## Y₅Si₃ [I4/mcm, No. 140]
rMS-RPBEl results
density of states within about 0.4 eV of the Fermi energy: 1.044 states/eV per atom